First-principles data

r²SCAN run on F at the fcc Ir Σ7 (321)[1̄11] symmetric tilt GB, most stable solute configuration, Γ = 1/0.83 atoms/nm² finished: shortest F-Ir distance from the solute = 2.17 Å, Bader charge of the fluorine solute = -0.67 e, Voronoi volume VV of solute F = 15.6 Å3